Calculated properties

wurtzite AlN:Zr with 6.25% cation-site substitution and 2.08% of cation sites vacant for charge compensation, (0001) film, +2% biaxial strain, one Al₄₄Zr₃N₄₈ SQS; DFT (r2SCAN) (remark: the same calculation in r2SCAN+rVV10 missed its lab check); thickness-extensional coupling factor squared, k_t²: 16.9 %